Simulation summary

According to r²SCAN, Lu17PtAl6O36 (P1) (remark: the magnetic order is undecided) has a magnetic moment of 0.02 μB/atom. At the B3LYP level, BaSrBiInO6 (F-43m) shows a volume of 15.2 Å³/atom.